compound; symmetry; case; theory; remark; result
near-interface oxygen vacancy in a-Al2O3/a-In3GaZn2O8; -; 1.3 Å into the amorphous In3GaZn2O8 from interface 1, total charge 0, reaction: the O vacancy + H2 → 2 H on its cations; r2SCAN + transition-state theory with a kT/h prefactor; "one path at one site in one model; not checked against measurements"; "log10 of the zero-point-energy-corrected forward reaction frequency in Hz (s⁻¹) at 125 °C 5.8; log10 of the zero-point-energy-corrected forward reaction frequency in Hz (s⁻¹) at 400 °C 8.9; zero-point-corrected log10 of the reverse reaction rate in s⁻¹ at 125 °C -3.2; zero-point-corrected log10 of the reverse reaction rate in s⁻¹ at 400 °C 3.6"
the gas-phase dissociation SiHMeCl2⁺ → SiMeCl2⁺ + H; -; -; ωB97M-V//ωB97X-D3(BJ); not checked against measurements; energy of dissociation at 0 K 0.53 eV
a single Mo adatom on Pd(100); -; -; transition-state theory on PBEsol; "the same calculation in r2SCAN+rVV10 missed its lab check on barriers; the adatom is metastable, as it's lower once it enters or rearranges the surface; functionals disagree on its spin; the prefactor is assumed, and may be tenfold off; only a scale, as the barrier is under 3 kT"; exchange rate per path with a surface atom at 400 °C 3.5e+11 s⁻¹
a regular O atom near the interface of amorphous Al2O3 on amorphous InGaZn4O7; -; 5.1 Å into the amorphous Al2O3 from interface 2, total charge +1, reaction: O-H → H on another O, sought towards the channel's middle; HISS; "one path at one site in one model; not checked against measurements"; forward reaction barrier 1.69 eV
adsorbed Au monomer on the clean (0001) surface of beta-Si3N4; -; -; HSE06//r2SCAN+rVV10; "the same calculation in r2SCAN+rVV10 missed its lab check on barriers; the surface is metastable, as it has a lower form"; activation energy for adatom hopping along the easiest direction 1.542 eV
atomic F on the W(110) surface; -; 1.8 F atoms/nm², most stable site; rev-vdW-DF2; -; "vertical position of F above the clean surface's outermost atoms 1.70 Å; F–W NN distance 2.16 Å; F Bader charge -0.71 e"
Na3Cu4S4; Pbam; r2SCAN structure, axes c < a < b; HSE06 + Boltzmann transport with a constant mean free path; "the same calculation in r2SCAN missed its lab check; the mean Hall coefficient's sign depends on the scattering that is assumed; so anisotropic that a polycrystal's value can lie far from the mean; numerically unsure, as it hardly conducts in one direction"; n_H(295 K) from the magnitude of the mean Hall coefficient 0.0975 ×10²² cm⁻³
Sn2Li5; No. 166; at the r2SCAN equilibrium geometry; LAK + Boltzmann transport with a constant mean free path; the same calculation in r2SCAN missed its lab check; "ordinary R_H at 295 K (H ∥ a, low-field limit, negative if electron-like) 2.76 ×10⁻¹⁰ m³/C; low-field ordinary R_H (295 K, H ∥ c) 2.24 ×10⁻¹⁰ m³/C; ordinary R_H at 295 K (low-field limit, directional average, negative if electron-like) 2.59 ×10⁻¹⁰ m³/C"
the reaction CH3C(CH)OH* → CH3C(C)OH* + H* on Ir(111); -; -; harmonic transition-state theory on optB88-vdW//rev-vdW-DF2; the same calculation in rev-vdW-DF2 missed its lab check on barriers; log10 of the site-normalized backward rate constant in s⁻¹ at unit coverages, 300 °C 6.0
H penetration into stepped Mo(321); -; H areal density 1.8 × 10¹⁴ cm⁻², depth 0–2.15 Å → 2.15–4.3 Å, lowest-energy subsurface site in each range, w/o tunneling; rev-vdW-DF2 + harmonic transition-state theory; -; "decadic logarithm of the 200 °C rate coefficient in s⁻¹ 10.9; decadic logarithm of the 300 °C rate coefficient in s⁻¹ 11.4; decadic logarithm of the 400 °C rate coefficient in s⁻¹ 11.7"
I-adsorbed PtSi(011) (Si termination, axis order b < a < c); -; A = 1.58 nm²; rev-vdW-DF2; -; "Φ(θ = 7.6 nm⁻²) 4.96 eV; average net Bader charge on each adsorbate at 7.6 nm^-2 -0.31 e; Φ(θ = 10.1 nm⁻²) 4.72 eV; average net Bader charge on each adsorbate at 10.1 nm^-2 -0.16 e"
the reaction SiN(C(CH3)(NCH3))(CH3)* → Me-amd* + Si* on Co/Si-terminated CoSi(100); -; Me-amd: N,N'-dimethylacetamidinate; r2SCAN+rVV10//rev-vdW-DF2; "not checked against measurements; the slab's lower magnetic state isn't used"; reaction energy for separately adsorbed reactants and products -0.56 eV
Cu3Ti-type SnCu3; -; structure optimized with r2SCAN, axes chosen so that b > c > a; GGA-PBEsol; -; "resistivity–mean free path product for transport along a, constant-λ approximation 9.45 ×10⁻¹⁶ Ω m²; resistivity–mean free path product for transport along b, constant-λ approximation 9.49 ×10⁻¹⁶ Ω m²; ρλ along the c axis at constant λ 10.3 ×10⁻¹⁶ Ω m²; resistivity scaling figure of merit ρλ (constant-λ approximation, from orientation-averaged σ) 9.72 ×10⁻¹⁶ Ω m²"
a-InGaZnO4 obtained at a quenching rate of 3 K ps⁻¹; -; "O atom (bonded to 2 In and 1 Ga; 3.77 Å from the defect) at an O vacancy holding one H (charge +1; as H on metal; the missing O was bonded to 2 Ga and 1 Zn; nearest metals Ga at 1.8 Å, Ga at 2.0 Å, Zn at 2.7 Å, Zn at 2.9 Å and Zn at 3.2 Å)"; LAK on r2SCAN geometries; "such values missed their lab check; a learned potential made the glass"; C_Q(¹⁷O) 5.41 MHz
monoclinic zirconia; No. 14; fluorine interstitial (F_i), atoms exchanged with reservoirs of the pure elements; r2SCAN with HSE06 band edges; "a lower state may be missing; not checked against measurements"; "ΔH_f (E_F = E_VBM + E_g/2) -1.52 eV; most stable charge state with the Fermi level at midgap -1 e"
a-In–Ga–Zn–O with cation ratio In:Ga:Zn = 3:1:2; -; "O atom (bonded to 1 In, 1 Ga and 2 Zn; 2.85 Å from the defect) at interstitial H (charge -1; as H on metal; nearest metals Zn at 1.8 Å, In at 1.9 Å, In at 2.8 Å, Zn at 3.1 Å and Ga at 3.3 Å)"; HSE06 on r2SCAN geometries; "such values missed their lab check; a learned potential made the glass; usually not the lowest form at this charge"; C_Q(¹⁷O) 2.84 MHz
gas-phase reaction Sb(nPr)3 → Sb(nPr)2 + nPr; -; -; a collision-limit estimate on r2SCAN-D4//PBE0-D3(BJ); not checked against measurements; "upper-limit estimate of log10(k_∞ / s⁻¹) at T = 200 °C -2.9; upper-limit estimate of log10(k_∞ / s⁻¹) at T = 300 °C 1.2; upper-limit estimate of log10(k_∞ / s⁻¹) at T = 400 °C 4.1"
unsupported (110) nanosheet of 6 cation layers taken from the Pbcn polymorph of SnO2 (isostructural with α-PbO2); -; clean slab, indexed to a 4.7 × 5.7 × 5.2 Å bulk cell; r2SCAN+rVV10; not checked against measurements; "average net cation charge from Bader analysis in cation layer 1 from the surface, mean of both surfaces 2.52 e; average net cation charge from Bader analysis in cation layer 2 from the surface, mean of both surfaces 2.60 e; average net cation charge from Bader analysis in cation layer 3 from the surface, mean of both surfaces 2.60 e"
methylated a-SiO2 (SiOCH model) with 2.8 Si-CH3 and 1.4 OH per nm²; -; bis(cyclopentadienyl)dihydridomolybdenum adsorbed, A = 1.45 nm², P = 10 Pa; transition-state theory on rev-vdW-DF2//r2SCAN+rVV10; "not checked against measurements; one patch of a glass that a learned potential made; the slab may have a lower form"; log10 θ_mol,eq (fractional, non-reactive) at 250 °C -6.5
M-phase (P21/c) HfO2 (100) film with 6 layers of metal ions and vacuum on both sides; -; with 3 adsorbed H2O per face in a 27 Å² surface unit cell; r2SCAN+rVV10; "not checked against measurements; some molecules are loosely bound and turn easily; sensitive to the arrangement of H; the k-mesh can miss a band edge"; "ionization potential (IP) at the face with the higher vacuum level 7.75 eV; IP (surface with the lower vacuum level) 6.52 eV; electron affinity (EA) at the higher-vacuum-level face 3.01 eV; electron affinity of the surface with the lower vacuum level 1.78 eV; calculated band gap (counting any surface states) 4.74 eV"
GaN(10-10) surface without adsorbates; -; "reaction SiH2Cl2(g) → SiH2Cl* + Cl* (dissociative adsorption; SiH2Cl goes to the N atom and Cl to the Ga atom) at two bonded surface atoms (bare Ga and bare N), surface supercell of 1.32 nm²"; r2SCAN+rVV10; -; change in the product's energy relative to the separated reactants on including ZPE 0.04 eV
Al substituting for Si at the coincidence interface of tetragonal WSi2(110) with Ti-terminated TiN(111); -; one solute atom per 0.71 nm², matched at 4:9 surface cells, rotated by 0.2°, TiN strained by 1.2% and 0.4%; RPBE; "the same calculation in r2SCAN missed its lab check; an idealized interface, with no sites tried inside the TiN; the conductor would break within itself first"; Rice-Wang embrittlement energy per solute atom, signed negative for embrittlers and positive for cohesion enhancers, solute ending up on the WSi2 fracture surface -0.22 eV
gaseous Te(SiH3)Cl; -; name: chloro(silyl)tellurium; ωB97M-V//ωB97X-D3(BJ); -; "Te 5p character of the orbital vacated on vertical ionization 83 %; Cl 3p character of the orbital vacated on vertical ionization 12 %; H 1s character of the orbital vacated on vertical ionization 4 %; RMS radius of the orbital vacated by vertical ionization 1.8 Å"
rupture of the Si–N linkage upon NH2O⁻ attack on Si(NH2)3–NHSiH3 (a molecular model of silicon nitride) in aqueous media; -; microsolvated by 3 extra waters, 1 mol/L etchant, associative route; LC-ωPBE-D3(BJ)/SMD//B3LYP-D4; "this method missed its lab check; the change with temperature is unreliable; ωB97M-V's Si-N barriers are far below those from measured etch rates"; log10 of the reaction rate per bond in 1/s from the Eyring equation at 80 °C with 1 M etchant 1.9